ordered Si₂.₅Ge₀.₅N₄ [R3̄m] by PET-MAD-S 1.6 (machine-learned potential) -> excess enthalpy over a mechanical mixture of Fd3̄m Ge₃N₄ and Fd3̄m Si₃N₄ 28.13 meV per atom
SiGe5N8 [R-3m] by rSCAN (remark: doubtful: it includes the strain energy of another functional's geometry) -> excess enthalpy over a mechanical mixture of Fd3̄m Ge₃N₄ and Fd3̄m Si₃N₄ 2.165 meV per atom